Simulation summary

compound & symmetry & method & density of states within about 0.2 eV of the Fermi level [states/eV per atom] & mean Fermi velocity [10⁵ m/s] \\
\hline
Mo$_{2}$RhNi & P4/mmm & r2SCAN+rVV10 & 0.839 & 4.078 \\